Calculated properties

polar orthorhombic (Pca21) Hf0.5Zr0.5O2 with Tm on 12.5% of the cation sites and compensating vacancies on 3.12% of the O sites, stress-free, one quasi-random Hf14Zr14Tm4O62 cell, uniform polarization reversal with the polar and spacer layers swapping roles; r²SCAN+rVV10 (remark: this method missed its lab check; real films switch at far lower fields); homogeneous-switching coercive field from the path's steepest slope, forward: 5.9 MV/cm; intrinsic coercive field from the maximum slope of the switching path, backward: 2.1 MV/cm
perovskite CaTiO3 with 1 Mg and 2 Nb both substituting for Ti per 8 formula units, lowest arrangement found, stress-free, space group P1, pseudocubic axes a ≤ b ≤ c, single domain at 0 K and fixed strain; DFT (LDA) (remark: the same calculation in r2SCAN+rVV10 missed its lab check; the cell is polar, so this may be a frozen ferroelectric's response; r2SCAN+rVV10 overestimates undoped CaTiO3's permittivity); directionally averaged static relative permittivity εr: 129; static κ along the a axis: 144; static εr along b: 172; static dielectric constant along c: 72.1
SiC (space group P63mc), Sn on Si's site at the Si core of the Frank partial of vacancy type, 4H polytype, Burgers vector 1/4[0001], line along ⟨11-20⟩, fault plane (0001), lowest core structure found, one defect per 12.3 Å of line; DFT (r2SCAN) (remark: this method missed its lab check in Si); dislocation binding energy of the defect with charge 0, positive if attractive: 1.38 eV
uncoated hexagonal La2O3 (0001), ordered monolayer of the carboxylic acid C13H26O2 (R-COOH → RCOO* + H*, R = dodecyl, H* on a surface anion), 3.74 molecules per nm², 2 per cell; BEEF-vdW on rev-vdW-DF2 geometries (remark: not checked against measurements; includes a rearrangement of the surface); energy change per molecule on reaction of the gas with the uncoated surface (negative if energy is released): -2.27 eV
disilicon dinitride oxide (Si2N2O), recoil event initiated on the nitrogen sublattice, sinoite structure, axes c < b < a, bonded to 3 Si, 200-atom cell at 0 K, kicked about 3° off [-100], 76° from pointing at a bonded neighbour, on a line that passes 0.2 Å from the N atom 3.9 Å ahead, one trajectory after a recoil of 18.8 eV; r²SCAN molecular dynamics; distance of the primary knock-on atom (PKA) from its initial position at 294.37 fs: 2.66 angstrom
gaseous InCl2(NH3), name: amminedichloroindium; binary-encounter-Bethe (BEB) theory on G0W0 levels//ωB97X-D3(BJ) (remark: this method missed its lab check); maximum of the total ionization cross section σ_ion(E) for electron collisions: 14.9 Å²
monoclinic hafnium dioxide, substitutional Ba on the Hf site adjacent to a vacancy on the O sublattice, charge -1, spin 1/2, on the O site with 3 Hf at a mean 2.08 Å, about C1 symmetry, nucleus: Hf with 6 O at 1.99 to 2.24 Å, 3.59 Å from the atom with the most spin; DD-PBE0 on HSE06 geometries; site spin magnetisation (Voronoi-cell integration): 0.211 electrons
amorphous ternary oxide containing gallium and zinc in a mole ratio of 1 to 1, Zn atom (bonded to 4 O at 1.89 to 2.03 Å), defect-free, quenched sample 3; LAK on r²SCAN geometries (remark: such values missed their lab check; a learned potential made the glass; the sign means little, as η is near 1); ⁶⁷Zn quadrupolar coupling constant C_Q: -17.8 MHz
non-crystalline In–Ga–Zn oxide with [In]:[Ga]:[Zn] = 5:1:6, O atom (bonded to 2 In and 2 Zn; 2.94 Å from the defect) at an O vacancy with one H 2.5 Å away (charge -1; as H on metal; the missing O was bonded to 3 In; the metals nearest to the vacant site are In at 1.9 Å, In at 2.2 Å, In at 2.4 Å, In at 2.5 Å and Ga at 3.6 Å); DFT (r2SCAN) (remark: such values missed their lab check; a learned potential made the glass; it may ionize in a larger cell; metals trap two of the electrons, and in HSE06 such forms are almost never as stable as charge +1; includes a lasting rearrangement of the glass); electric quadrupole coupling constant C_Q of the O-17 nucleus: -1.30 MHz; asymmetry parameter η of the electric field gradient tensor: 0.38
α-Al2O3 (space group R-3c), Ag on Al's site, net spin 0 μB at charge +2 and 1 μB at charge +1; HISS; mass-weighted displacement ΔQ between charge states +2 and +1: 1.29 amu^½ Å; peak atomic displacement for the +2/+1 charge-state pair: 0.14 angstrom
clean c-TaN(100) with a distorted structure, surface Ta atom (bonded to H and 5 N; 0.5 Å below the adsorbate-free surface's top heavy atom) beside adsorbed atomic H, coverage 0.65 per nm²; RPBE ΔSCF on r²SCAN+rVV10 geometries (remark: its lab check passed, but had no case like this; the thin slab distorts; the surface is metastable, as it has a lower form; the slab is probably too thin, so it may be 0.4 eV off); Ta 4f7/2 BE shift from the substrate signal: -0.36 eV
YAl3N4 (space group #8), substitutional Sr on the Al site, an ordered alloy, on the 2a site with 4 N neighbours at a mean 1.96 Å; DFT (r2SCAN); Q_Bader(Sr), q = -1: 1.42 e
wurtzite aluminum nitride, substitutional B on the Al site adjacent to substitutional Sc on the Al site, charge -1, spin 1/2, about C1 symmetry, nucleus: Sc with 5 N at 2.08 to 2.86 Å, part of the defect and with the most spin; DD-PBE0 on HSE06 geometries (remark: not checked against measurements); e²qQ/h of ⁴⁵Sc: -22.7 MHz
ordered InAs0.25P0.75 (space group #215), Al interstitial defect, an ordered alloy; r²SCAN+rVV10 with HSE06 band edges (remark: a lower state may be missing; an unsure finite-size correction; unreliable, as a larger cell changes the relaxation energy greatly); E_rel (h⁺ capture at q = +2): 0.20 eV
hydrogen interstitial near the heterointerface of an amorphous HfO2 film on amorphous In2O3, 0.9 Å into the amorphous In2O3 from interface 1, bonded to 1 O at charge +1, bonded to 2 In at charge -1; TASK (remark: one site in one model; shallow levels aren't counted); lowest-formation-energy charge state across the whole amorphous In2O3 band gap: 1 e
ordered Mg0.125Zn0.875Se (space group #216), substitutional Ag on the Mg site, an ordered alloy; DD-RSH-CAM (remark: a lower state may be missing; this method missed its lab check on levels); 300 K emission peak width (FWHM) for capture of a CBM electron by the 0 charge state: 0.25 eV
two-dimensional ZrOI2 monolayer with the NbOI2-type lattice, relaxed from a polar start; DFT-PBEsol (remark: the same calculation in r2SCAN+rVV10 missed its lab check; it has no polar well); polar displacement of the metals along the metal-oxygen chain axis: 0.000 angstrom
Al(CH3)2Cl* → Al(CH3)Cl* + CH3* step on Al-terminated RuAl(100) already holding 1.9 PF3* per nm², 1.07 nm² cell; rev-vdW-DF2 (remark: the surface itself rearranges); Al-C bond length in the transition state (breaking bond): 3.71 angstrom; modulus of the imaginary harmonic frequency of the transition structure on a rigid slab: 145 cm-1; net QTAIM charge on the adsorbate in the transition state: -0.37 e; zero-point energy correction to the forward activation energy: -0.05 eV
the aqueous cleavage of the Si-Ge bond of SiH3-GeH3 (a cluster model of SiGe) by NH2O⁻, 3 further explicit waters, etchant at 1 mol/L, associative path; DLPNO-CCSD(T)/CBS//B3LYP-D4 plus ωB97M-V/SMD solvation (remark: this method missed its lab check); G(reactant complex) − G(separated reactants) at 25 °C: 30.0 kJ/mol; ΔG of TS1 for Si-O bond formation at 25 °C with respect to the separate reactants: 35.0 kJ/mol; Gibbs free energy of the first intermediate (adduct) relative to the separated reactants at 25 °C: 1.6 kJ/mol; ΔG of the second intermediate vs. separated reactants (bond broken, new group bound to the center, 25 °C): 6.7 kJ/mol; Gibbs energy ΔG of transition state 3 (hydrogen transfer step) with respect to infinitely separated reactants at 25 °C: 48.6 kJ/mol; ΔG of the product complex vs. separated reactants (25 °C): -60.5 kJ/mol
Al(CH3)2Cl adsorbed on Al/Ni-terminated NiAl(110) precovered with 7.5 Cl per nm², 0.94 nm² cell; optB88-vdW//rev-vdW-DF2 (remark: the same calculation in rev-vdW-DF2 missed its lab check on clean surfaces; the layer rearranges into a higher form than its reference, and a lower one may exist; an adsorbed state may be short-lived); adsorption energy, with more negative values meaning stronger binding: -0.32 eV; change in adsorbate binding energy from the clean surface (positive = weakened, negative = strengthened): 0.89 eV
Hf0.5Zr0.5O2 (polar orthorhombic, No. 29) doped with Sr and Ta on 3.12% and 6.25% of the cation sites respectively, stress-free, one quasi-random Zr15Hf14Ta2SrO64 cell, uniform polarization reversal with the polar and spacer layers swapping roles; DFT (LDA) (remark: the same calculation in r2SCAN+rVV10 missed its lab check; real films switch at far lower fields); homogeneous-switching coercive field from the path's steepest slope, forward: 12.8 MV/cm; intrinsic coercive field from the maximum slope of the switching path, backward: 13.5 MV/cm
diamond (carbon), N interstitial defect, net spin 0 μB at charge +1 and 1 μB at charge 0; HISS (remark: such barriers missed their lab check, and real ones can be far lower); Marcus barrier height for hole trapping at the defect with charge 0: 1.42 eV
the reaction Al(N(CH3)2)(iPr-amd)* → Al(N(CH3)2)* + iPr-amd* on Al/Cu-terminated θ-CuAl2(101), iPr-amd: N,N'-diisopropylacetamidinate; RPBE//rev-vdW-DF2 (remark: this method puts whole depositions too far uphill); reaction energy relative to isolated adsorbed species, without coadsorbate interactions: 0.91 eV
hafnon (hafnium orthosilicate), substitutional vanadium on the Hf site, net spin 1 μB at charge 0 and 2 μB at charge -1; HSE06 + one-dimensional multiphonon theory (remark: the carrier changes its orbital on the way; from an extrapolated curve; other routes probably dominate; depends on where the coupling is taken; such values missed their lab check badly, and real capture can be far faster); direct multiphonon hole capture cross-section at 300 K, charge state -1: 1.2e-21 cm²; direct multiphonon hole capture cross-section at 150 K, charge state -1: 3.8e-22 cm²; direct multiphonon hole capture cross-section at 450 K, charge state -1: 5.3e-21 cm²; hole trapping coefficient at 300 K via direct multiphonon emission, trap charge state -1 prior to capture: 7.5e-15 cm³/s; local Arrhenius activation energy of the cross-section for capturing a hole at charge -1, near 300 K: 0.08 eV